MgRh6Si4 [P-6m2], neutral Si-on-Rh antisite (5-fold site), 33-atom cell by LDA -> density of states within about 0.4 eV of the Fermi level 0.345 states/eV per atom
La7Ir3 [P63mc], neutral Ir-on-La antisite (site 3 of 3), 40-atom cell by GGA-PBEsol -> density of states within about 0.4 eV of the Fermi level 0.993 states/eV per atom